DFT results

| Crystal | Case | Theory | Remark | Vacuum level shift relative to the unmodified surface, referenced to the electrostatic potential deep in the slab [eV] |
|---|---|---|---|---|
| Ge(100)-(2×1) passivated with one H per dimer atom, in which 6.3 H/nm² have been swapped for Br | periodic surface cell, 1.28 nm² in area | RPBE//r2SCAN+rVV10 | r2SCAN+rVV10 missed its lab check on level shifts | 1.13 |
| Si(111) (top Si atoms each bonded to one OH) after replacing 0.9 OH/nm² with Cl | periodic surface cell, 1.15 nm² in area | HSE06//r2SCAN+rVV10 | r2SCAN+rVV10 missed its lab check on level shifts | 0.24 |
| tetragonal SrTiO3(001) in a reconstructed, hydroxylated SrO-terminated form with OH shared between two Sr and lattice OH, after Cl substitution of 1.7 OH nm⁻² | periodic surface cell, 1.21 nm² in area | rev-vdW-DF2//r2SCAN+rVV10 | - | 1.36 |
| initially bare rutile TiO2(110), after replacing 7.8 O per nm² by S | periodic surface cell, 1.15 nm² in area | HSE06//r2SCAN+rVV10 | sensitive to the slab's thickness | 0.65 |
| initially bare α-quartz SiO2(0001), closed by siloxane bridges, after adsorbing 7.0 HCl per nm² | 1.44 nm² cell | r2SCAN+rVV10 | a rebuilt layer, which a real surface needn't reach | -0.43 |
| GaN(0001), with OH on three in four of the top Ga atoms and H2O on the rest, after adsorbing 7.6 HCl per nm² | 1.05 nm² cell | RPBE//r2SCAN+rVV10 | a rebuilt layer, which a real surface needn't reach; the polar slab has an unscreened field; the starting surface has a lower form | 1.28 |